rock salt AlN with Be on 4.17% of the cation sites and Si on 4.17% of the cation sites, stress-free, one quasi-random Al44Be2Si2N48 cell by r2SCAN+rVV10 (remark: not checked against measurements) → unit-cell parameter a 4.022 angstrom
monoclinic ZrO2 (space group P21/c), Se on O's site, on the O site with 3 Zr neighbours at a mean 2.09 Å, net spin 1 μB at charge +1 and 0 μB at charge 0 by DFT-r2SCAN (remark: it has rearranged away from the named sites; one charge is never the lowest (negative U); this method missed its lab check) → donor level (+1/0) above E<sub>v</sub> 1.32 eV, donor level (+1/0) below E<sub>c</sub> 2.83 eV
amorphous Ga-Zn oxide (Ga:Zn = 5:1), Ga atom (bonded to 4 O; 3.82 Å from the defect) at an O vacancy holding two H (charge 0; as two H on metals; the missing O was bonded to 2 Ga and 1 Zn; nearest metals Ga at 1.7 Å, Ga at 1.9 Å, Zn at 2.0 Å, Ga at 3.0 Å and Ga at 3.2 Å) by DFT-r2SCAN (remark: not checked against measurements; a learned potential made the glass; with the core hole its sign may differ) → initial-state ΔBE(Ga 1s) vs. the Ga mean in the defect-free film -0.34 eV, Ga 1s BE shift (initial state only, same atom, defective minus pristine) -0.07 eV
3C-CSi (space group F-43m), Ru<sub>Si</sub>, 3C polytype, charge +1, spin 1/2, about D2d symmetry, nucleus: Si with 4 C at 1.88 to 1.90 Å, 3.12 Å from the atom with the most spin, mean of 8 alike by r2SCAN on HSE06 geometries (remark: the isotropic part lacks core polarization) → ²⁹Si isotropic hyperfine coupling constant -6.10 MHz, anisotropic ²⁹Si hyperfine constant b (A∥ = a + 2b) -1.21 MHz
amorphous InZnO_x (In/Zn = 1/2), O atom (bonded to 2 In and 2 Zn; 3.35 Å from the defect) at an O vacancy holding one H (charge -1; as H on metal; the missing O was bonded to 4 Zn; nearest metals Zn at 1.8 Å, Zn at 1.8 Å, Zn at 2.0 Å, Zn at 2.1 Å and Zn at 2.9 Å) by DFT-r2SCAN (remark: such values missed their lab check; a learned potential made the glass; it may ionize in a larger cell; metals trap two of the electrons, and in HSE06 such forms are almost never as stable as charge +1; the sign means little, as η is near 1) → NQCC C_Q for ¹⁷O 2.09 MHz, asymmetry parameter η of the electric field gradient tensor 0.97
m-phase ZrO<sub>2</sub> (P21/c) containing yttrium at 6.25% and tungsten at 3.12% of all cations, stress-free, one quasi-random Zr29Y2WO64 cell by r2SCAN+rVV10 (remark: not checked against measurements) → energy difference from the polar Pca2_1 phase, E − E(Pca2_1) -26.7 meV per formula unit
tetragonal SrTiO3 (space group I4/mcm), Rh on Ti's site, charge 0, spin 1/2, about C1 symmetry, nucleus: O with 1 Ti at 1.95 Å, 1 Rh at 1.96 Å and 3 Sr at 2.68 to 2.76 Å, 1.96 Å from the atom with the most spin, mean of 2 alike by DFT-HSE06 (remark: some of the distortion may be the host's own) → ¹⁷O hyperfine coupling (A<sub>xx</sub> + A<sub>yy</sub> + A<sub>zz</sub>)/3 -3.83 MHz, ¹⁷O anisotropic hfi parameter (A∥ − a)/2 -10.8 MHz, electric quadrupole interaction constant eQV_zz/h of O-17 -4.94 MHz, η<sub>Q</sub> 0.37, local spin population from Voronoi analysis 0.063 electrons, l = 0 projected spin population in the atom's PAW sphere 0.001 electrons
β-Ga<sub>2</sub>O<sub>3</sub> (space group C2/m), C<sub>O</sub>–Zr<sub>Ga</sub> pair, in its lowest form at each charge by DFT-HSE06 (remark: the pair may not be bound; its two charges lie on unlike sites or axes; not checked against measurements) → thermodynamic transition level ε(+1/-1) relative to the valence band maximum at a hydrostatic volumetric strain of -1.5% 3.302 eV, thermodynamic transition level ε(+1/-1) relative to the valence band maximum at a hydrostatic volumetric strain of +1.5% 3.196 eV, ε(+1/-1) − E<sub>VBM</sub> at -2% biaxial (001) strain 3.172 eV, ε(+1/-1) − E<sub>VBM</sub> at +2% biaxial (001) strain 3.212 eV, Fermi level above E<sub>V</sub> at which the stable charge state changes between +1 and -1, at -1% strain under uniaxial stress along [100] 3.220 eV, Fermi level above E<sub>V</sub> at which the stable charge state changes between +1 and -1, at +1% strain under uniaxial stress along [100] 3.273 eV
AlN, Au<sub>Al</sub>, neutral, 2 unpaired electrons, 1e20 defects/cm³ by r2SCAN + T-matrix and Boltzmann transport (remark: this method missed its lab check; leaves out scattering by the defect's spin or reorientation; rough, as its electronic state depends on the k-points) → average phonon-defect scattering rate at 2 THz due to the mass difference only 8.9 ns⁻¹, average phonon-defect scattering rate at 3 THz due to the mass difference only 180 ns⁻¹, average phonon-defect scattering rate at 4 THz due to the mass difference only 510 ns⁻¹, average phonon-defect scattering rate at 6 THz due to the mass difference only 84 ns⁻¹, average phonon-defect scattering rate at 8 THz due to the mass difference only 56 ns⁻¹, average phonon-defect scattering rate at 12 THz due to the mass difference only 76 ns⁻¹
amorphous multicomponent oxide with In, Ga and Zn cations in a mole ratio of 2:1:3, O atom (bonded to 3 In; 2.97 Å from the defect) at an O vacancy (charge +2; the missing O was bonded to 3 In and 1 Zn; nearest metals In at 2.1 Å, In at 2.4 Å, In at 2.7 Å, Zn at 2.8 Å and Zn at 3.4 Å) by LAK on r2SCAN geometries (remark: such values missed their lab check; a learned potential made the glass; includes a lasting rearrangement of the glass) → NQCC C_Q for ¹⁷O 4.33 MHz
polar Pca2₁ phase of HfO<sub>2</sub> with 6.25 cat.% La and compensating vacancies on 1.56% of O sites, (111) film at -2% biaxial strain, one quasi-random Hf30La2O63 cell, lowest unconstrained path found for polarization reversal in 32 formula units by r2SCAN+rVV10 (remark: not checked against measurements) → polarisation switching barrier 45.5 meV per formula unit
GaN, Ca<sub>Ga</sub>–In<sub>Ga</sub> pair, charge 0, spin 1/2, about C1 symmetry, nucleus: N with 4 Ga at 1.92 to 1.96 Å, 2.88 Å from the atom with the most spin by r2SCAN on HSE06 geometries → ¹⁴N NQCC 0.27 MHz, local spin population from Voronoi analysis 0.067 electrons
N<sub>3</sub>Nb<sub>4</sub> (space group I4/mmm), H<sub>i</sub>, under 1 bar of H2, if no compound forms by PBEsol on rescaled r2SCAN geometries (remark: not checked against measurements; beyond the dilute limit, so only a formal value) → log10 of the hydrogen solubility (atoms per host atom) at 100 °C 8.1, log10 of the hydrogen solubility (atoms per host atom) at 400 °C 2.6, log10 of the hydrogen solubility (atoms per host atom) at 800 °C 0.2
diffusion of the pair of substitutional Al and a vacancy on Si sites along the (011) twin boundary in C54 TiSi2, with a the shortest axis and c the longest by RPBE (remark: not checked against measurements) → point-defect segregation energy from bulk TiSi<sub>2</sub> (negative if exothermic) -0.42 eV
AlHF<sub>2</sub> on Al/Ru-terminated RuAl(110) by rev-vdW-DF2 → zero-point energy change on adsorption (ΔZPE) 0.02 eV, q<sub>Bader</sub>(ads) 0.03 e, work function shift on adsorption at 1 adsorbate per 1.01 nm² 0.67 eV, maximum harmonic vibrational wavenumber of the adsorbate 1724 cm⁻¹
atomic F on the Al-terminated θ-CuAl2(001) surface, 1.4 F atoms/nm², most stable site by r2SCAN+rVV10 on rescaled rev-vdW-DF2 geometries (remark: the same calculation in rev-vdW-DF2 missed its lab check on pure metals; not fully relaxed) → adsorption energy of F from gaseous HF with release of ½ H<sub>2</sub>(g), negative for exothermic adsorption -1.85 eV
aqueous oxidation of the Si-Si bond of SiH(OSiH3)(SiH3)-SiH3 (a cluster model of silicon's native oxide) by H2SO5, 3 further explicit waters, etchant at 1 mol/L, its parts already together, multistep oxidation by ωB97M-V/SMD//B3LYP-D4 (remark: this method missed its lab check; the change with temperature is unreliable) → overall free-energy barrier ΔG‡ (80 °C, largest climb from the reactants or any earlier minimum) 119.3 kJ mol⁻¹, decadic logarithm of the Eyring–Polanyi rate per bond in s⁻¹ at 80 °C with the pre-formed etchant complex at 1 mol dm⁻³ -4.8, overall free-energy barrier ΔG‡ (130 °C, largest climb from the reactants or any earlier minimum) 128.8 kJ mol⁻¹, decadic logarithm of the Eyring–Polanyi rate per bond in s⁻¹ at 130 °C with the pre-formed etchant complex at 1 mol dm⁻³ -3.8
ordered Mg<sub>0.5</sub>Zn<sub>0.5</sub>Se (space group P-4m2), N<sub>Se</sub>, an ordered alloy by DD-RSH-CAM (remark: a lower state may be missing; this method missed its lab check on levels) → E<sub>ZPL</sub> (electron capture, initial charge 0) 2.80 eV, Franck-Condon shift d<sub>FC</sub> for capture of an electron by a center of charge 0 2.23 eV, average vibrational quantum for electron capture by a centre of charge 0 17 meV, Huang–Rhys factor S (lower bound, electron capture, q = 0) 130.2, classical barrier for electron capture by multiphonon emission at a center of charge 0 0.04 eV
borophosphosilicate glass with a 3:2:14 molar ratio of boron to phosphorus to silicon (model composition Si<sub>28</sub>B<sub>6</sub>P<sub>4</sub>O<sub>75</sub>), reaction B-O + HBr → B-Br + H-O of one molecule with one B-O bond, at one 1.37 Å bond picked for a low transition state, with the attacked B bonded to 3 O, and the leaving O to 1 B and 1 Si at an angle of 118° to the bond by r2SCAN on r2SCAN+rVV10 geometries (remark: barely checked against measurements; the glass is a bond-switching model; probably about 0.2 eV too low, to judge by coupled cluster on molecules; the attacked bond doesn't fully break) → saddle-point energy (isolated molecule + pristine glass taken as zero) 0.96 eV, transition-state energy above the molecule's lowest state beside the bond 1.07 eV
a C vacancy near the interface of SiO2 on 4H-SiC(1-100), 2.0 Å into the 4H-SiC from interface 1, at a site bonded to 4 Si by DFT-HSE06 (remark: one site in one model; this method missed its lab check) → one third of the trace of the 29Si hyperfine tensor A, atom with the most spin, charge state -1 -338.8 MHz
the gas-phase oxidative addition RuH2(PF3)3 + Si2H6 → RuH2(SiH3)2(PF3)3 by ωB97X-D3(BJ) → net charge on the Ru atom in reactant 1 by Hirshfeld partitioning 0.06 e, length of the reacting Si–Si bond in the second reactant 2.33 angstrom, Si–Si Mayer BO (reacting bond of reactant 2) 0.95, q(Si) (Hirshfeld, reacting atom of reactant 2) 0.2 e
Si-O• centre near the interface of SiO<sub>2</sub> on Si(001), model 3, 5.3 Å into the amorphous SiO2 from interface 1, total charge 0, reaction: O-H + H′2 → O-H′ + HH′ by r2SCAN + transition-state theory with a kT/h prefactor (remark: one path at one site in one model; the same calculation in HSE06 missed its lab check) → log10(k<sub>forward</sub> [s⁻¹]), ZPE included, at 125 °C -21.1, log10(k<sub>forward</sub> [s⁻¹]), ZPE included, at 400 °C -7.0
ordered AlSb<sub>0.5</sub>As<sub>0.5</sub> (space group P-4m2), Au<sub>i</sub>, an ordered alloy by DFT-HSE06 (remark: a lower state may be missing; spin-orbit coupling matters here, and is left out; less sure for a partly filled d or f shell; this method missed its lab check) → transition level (+1/-1) above E<sub>v</sub> 1.09 eV, transition level (+1/-1) below E<sub>c</sub> 0.25 eV
bixbyite-phase In<sub>2</sub>O<sub>3</sub>(111) after hydroxylation, with 3.4 OH/nm² in bridging positions, surface In atom (bonded to 4 O, and to 2 F of the adsorbate; 1.7 Å below the adsorbate-free surface's top heavy atom) beside reacted MoF6 (split into F5MoO (with O from the slab, on In) and F (on In)), coverage 0.56 per nm² by r2SCAN ΔSCF on r2SCAN+rVV10 geometries (remark: its lab check passed, but had no case like this; other products may be lower) → ΔBE(In 3d5/2) vs. the substrate peak 0.69 eV, initial-state component of the In 3d5/2 binding energy shift with respect to the substrate line 0.50 eV, final-state (screening) contribution to the In 3d5/2 binding energy shift from the substrate line 0.19 eV
reaction Ru(cymene)(chd)* → Ru(chd)* + cymene* on Ru(10-15), chd: 1,3-cyclohexadiene, cymene: p-cymene by harmonic transition-state theory on optB88-vdW//rev-vdW-DF2 (remark: the same calculation in rev-vdW-DF2 missed its lab check on barriers; the barrier may be too low, as DFT didn't follow the whole path) → log10 k<sub>b</sub> (s⁻¹ per site, unit coverages) at 300 °C 2.3
gas-phase protolysis MoH2(EtCp)2 + CH3OH → MoH(CH3O)(EtCp)2 + H2 by r2SCAN-D4//ωB97X-D3(BJ) (remark: the same calculation in ωB97M-V missed its lab check on transition metals' reaction enthalpies) → reaction enthalpy ΔH<sub>r</sub> (298 K) -8.6 kJ mol⁻¹
gaseous Ni(CO)3(PF3), name: tricarbonyl(trifluorophosphine)nickel by G0W0@ωB97X-D3(BJ)//ωB97X-D3(BJ) (remark: not checked against measurements) → E<sub>B</sub> of occupied level 13 (numbered from the HOMO, degenerate levels grouped) 22.6 eV, E<sub>B</sub> of occupied level 14 (numbered from the HOMO, degenerate levels grouped) 35.4 eV, E<sub>B</sub> of occupied level 15 (numbered from the HOMO, degenerate levels grouped) 38.3 eV, E<sub>B</sub> of occupied level 16 (numbered from the HOMO, degenerate levels grouped) 39.7 eV
ZrO<sub>2</sub> (polar orthorhombic, Pca2_1) co-doped with Al on 6.25% and Si on 3.12% of cation sites, with charge-compensating vacancies on 1.56% of the O sublattice, stress-free, one quasi-random Zr29Al2SiO63 cell, uniform polarization reversal with oxygen crossing the cation planes, through Pbcm by r2SCAN+rVV10 (remark: the polar phase is strongly distorted) → volume per cation site at the transition state 32.90 Å3, calculated band gap E<sub>g</sub> (at the transition state) 4.0 eV
amorphous In-Ga-Zn oxide (In:Ga:Zn = 1:2:1), In atom (with a share of the trapped electrons; neighbours O at 2.17, 2.26, 2.27 and 2.43 Å; nearest metal Zn at 2.80 Å; 1.64 Å from the defect) at an O vacancy (charge 0; the missing O was bonded to 1 In and 2 Zn; nearest metals Zn at 1.6 Å, In at 1.6 Å, Zn at 1.9 Å, Ga at 3.4 Å and Ga at 3.6 Å) by HSE06 on r2SCAN geometries (remark: such values missed their lab check, which had only other elements; a learned potential made the glass) → QCC C_Q for In-115 -280 MHz, asymmetry parameter η of the electric field gradient tensor 0.82
reaction Ni(CH2CHCH2)(Cp)* → Ni(CH2CHCH)(Cp)* + H* on Ni-terminated δ-Ni2Si(100) (axes b < a < c) precovered with 4.8 I per nm², 1.05 nm² cell by harmonic transition-state theory on r2SCAN+rVV10//rev-vdW-DF2 (remark: the same calculation in rev-vdW-DF2 missed its lab check on clean surfaces' barriers; the barrier may be too high, as the path starts above the reactants' lowest state; the layer rearranges into a higher form than its reference, and a lower one may exist; may be too fast, as any rise to the separated fragments isn't counted) → log10 of the rate constant of the forward reaction in s⁻¹ at 200 °C 0.5, log10 of the rate constant of the forward reaction in s⁻¹ at 300 °C 2.6, log10 of the rate constant of the forward reaction in s⁻¹ at 400 °C 4.0, common logarithm of the reaction probability per surface collision from the gas phase at 300 °C, layer blocking not included -6.9
the reaction IrF6* → IrF5* + F* on Al/Ir-terminated IrAl(110) precovered with 6.8 CH3 per nm², 1.02 nm² cell by harmonic transition-state theory on RPBE//rev-vdW-DF2 (remark: the saddle has no imaginary mode on a rigid slab; any barrier to entering the layer is left out; may be too fast, as any rise to the separated fragments isn't counted) → common logarithm of the reaction probability per surface collision from the gas phase at 300 °C, layer blocking not included 0.0
single H substituting for one O in amorphous In–Si oxide of composition In:Si = 14:1, mean over sites by DFT-HSE06 (remark: a learned potential made the glass; not checked against measurements) → reaction energy per H for filling the vacancy from H<sub>2</sub> gas (negative = favorable), charge state +2 when empty and +1 when filled, Fermi level at the CBM 0.15 eV